Simulation summary

We ran PBEsol ΔSCF on r2SCAN geometries on the H–Ti complex (H_i–Ti_Si) in beta-Si3N4 (charge -1, atom: N with 2 Si at 1.65 to 1.69 Å and 1 Ti at 1.91 Å, 1.9 Å from the defect) (remark: such values missed their lab check) and found that its core-level N 1s binding-energy shift (relative to the same site in the perfect crystal) is -1.72 eV and its core-level N 1s binding-energy shift (relative to the mean over N's sites in the perfect crystal) is -1.63 eV.
We ran HSE06 ΔSCF on r2SCAN geometries on the N–N complex (N_i–N_i) in baddeleyite-type HfO2 (charge 0, atom: N with 1 N at 1.14 Å and 3 Hf at 2.26 to 2.88 Å, part of the defect) (remark: such values missed their lab check) and found that its core-level N 1s binding-energy shift (relative to N on O's site at charge -1) is 5.94 eV.
When N on O's site next to interstitial Cu in alpha-quartz SiO2 (P3221) (charge 0, atom: N with 2 Si at 1.66 Å and 1 Cu at 1.84 Å, part of the defect) is calculated with HSE06 ΔSCF on r2SCAN geometries (remark: such values missed their lab check), the core-level N 1s binding-energy shift (relative to N on O's site at charge -1) is 2.20 eV.
We ran PBEsol ΔSCF on r2SCAN geometries on O at an interstitial site in wurtzite GaN (P6_3mc) (charge -2, atom: N with 4 Ga at 1.88 to 2.02 Å, 2.5 Å from the defect) (remark: such values missed their lab check) and found that its core-level N 1s binding-energy shift (relative to the perfect crystal) is -1.44 eV.
We ran r2SCAN ΔSCF on a Li substitutional on Al in wurtzite AlN (P6_3mc) (charge -2, atom: N with 3 Al at 1.81 to 1.82 Å and 1 Li at 2.02 Å, 2.0 Å from the defect) (remark: such values missed their lab check) and found that its core-level N 1s binding-energy shift (relative to the perfect crystal) is -2.14 eV, its initial-state part of the N 1s shift (relative to the perfect crystal) is -2.11 eV and its final-state (screening) part of the N 1s shift (relative to the perfect crystal) is -0.03 eV.
We ran HSE06 ΔSCF on r2SCAN geometries on the N–C complex (N_Ge–C_Ge) in diamond-cubic Ge (at the measured lattice, charge -1, atom: N with 3 Ge at 1.94 Å, part of the defect) (remark: such values missed their lab check; one k-point can split like atoms by about 0.3 eV) and found that its core-level N 1s binding-energy shift (relative to N on Ge's site at charge -1) is 0.24 eV.
When a Si substitutional on B in cubic BN (charge -1, atom: N with 3 B at 1.51 to 1.57 Å and 1 Si at 1.69 Å, 1.7 Å from the defect) is calculated with HSE06 ΔSCF on r2SCAN geometries (remark: such values missed their lab check), the core-level N 1s binding-energy shift (relative to the perfect crystal) is -0.79 eV.
When an N atom (bonded to 2 C and Hf; one of 2 alike) of intact adsorbed Hf(NMe2)4 on Ru(0001), with a quarter layer of O in hcp hollows (2×2) (coverage 0.99 per nm²) is calculated with RPBE ΔSCF on r2SCAN+rVV10 geometries (remark: not checked against measurements), the core-level N 1s binding-energy shift (relative to N bonded to 2 C and Hf in gaseous Hf(NMe2)4, after adding the adsorbate-free surface's work function) is -0.25 eV.
We ran r2SCAN ΔSCF on r2SCAN+rVV10 geometries on an N atom (bonded to N and C, and to Al of the surface) of intact adsorbed benzotriazole on bare NiAl(110) (coverage 1.08 per nm²) (remark: not checked against measurements) and found that its core-level N 1s binding-energy shift (relative to N bonded to N and C in gaseous benzotriazole, after adding the adsorbate-free surface's work function) is -0.83 eV, its initial-state part of the N 1s shift (relative to N bonded to N and C in gaseous benzotriazole, after adding the adsorbate-free surface's work function) is 2.54 eV and its final-state (screening) part of the N 1s shift (relative to N bonded to N and C in gaseous benzotriazole, after adding the adsorbate-free surface's work function) is -3.37 eV.
We ran PBEsol ΔSCF on r2SCAN geometries on the O–N complex (O_N–N_O) in sinoite (Si2N2O) (charge 0, atom: N with 2 Si at 1.59 to 1.63 Å, part of the defect) (remark: such values missed their lab check) and found that its core-level N 1s binding-energy shift (relative to the perfect crystal) is -2.24 eV.
We ran HSE06 ΔSCF on r2SCAN geometries on the N–B complex (N_Si–B_Si) in diamond cubic Si (Fd-3m) (charge 0, atom: N with 3 Si at 1.84 Å, part of the defect) (remark: such values missed their lab check; one k-point can split like atoms by about 0.3 eV) and found that its core-level N 1s binding-energy shift (relative to N on Si's site at charge -1) is 0.69 eV.
We ran PBEsol ΔSCF on r2SCAN+rVV10 geometries on an N atom (bonded to 2 C and Si, and to W of the surface) of intact adsorbed SiMe3(NMe2) on bare W(110) (coverage 0.88 per nm²) (remark: not checked against measurements) and found that its core-level N 1s binding-energy shift (relative to N bonded to 2 C and Si in gaseous SiMe3(NMe2), after adding the adsorbate-free surface's work function) is 0.75 eV.
When an N atom (bonded to 3 Si at 1.76 to 1.82 Å; 3.3 Å from the defect's centre; 1.5 Å into the amorphous Si3N4 from the interface at the N face (000-1) of Al0.25Ga0.75N) at an N vacancy (charge +1; 1.4 Å into the amorphous Si3N4 from the interface at the N face (000-1) of Al0.25Ga0.75N) in a stack of polar-oriented Al0.25Ga0.75N with Si3N4 overlayers is calculated with HSE06 ΔSCF (remark: atoms' shifts narrowly missed their lab check; one small model of the interface; atoms move off their sites), the core-level N 1s binding-energy shift (relative to the same atom without the defect) is 0.13 eV.
We ran PBEsol ΔSCF on r2SCAN+rVV10 geometries on an N atom (bonded to 2 C and In, and to Ga of the surface) of intact adsorbed In(NMe2)3 on bare non-crystalline InGaZnO4 (adsorption density 0.86 nm⁻²) (remark: not checked against measurements; one small patch, and a learned potential made the glass) and found that its core-level N 1s binding-energy shift (relative to N bonded to 2 C and In in gaseous In(NMe2)3) is 0.89 eV.
When an N atom (bonded to 2 C and Si, and to Ti of the surface) of intact adsorbed SiMe3(NMe2) on bare C54-phase TiSi2(001) (adsorption density 0.64 nm⁻²) is calculated with PBEsol ΔSCF on r2SCAN+rVV10 geometries (remark: not checked against measurements; the thin slab distorts; the surface is metastable, as it has a lower form; a bond of the surface opens), the core-level N 1s binding-energy shift (relative to N bonded to 2 C and Si in gaseous SiMe3(NMe2), after adding the adsorbate-free surface's work function) is -0.09 eV.
When an N atom (in C6H15NSi; bonded to 2 C and Si) of reacted SiH3(NiPr2) (split into C6H15NSi (on Co) and 2 × H (on Co)) on uncovered (0001) face of cobalt (adsorption density 1.19 nm⁻²) is calculated with r2SCAN ΔSCF on r2SCAN+rVV10 geometries (remark: not checked against measurements; other products may be lower; the hole is probably overscreened in this small cell), the core-level N 1s binding-energy shift (relative to N bonded to 2 C and Si in gaseous SiH3(NiPr2), after adding the adsorbate-free surface's work function) is -0.34 eV and the final-state (screening) part of the N 1s shift (relative to N bonded to 2 C and Si in gaseous SiH3(NiPr2), after adding the adsorbate-free surface's work function) is -2.21 eV.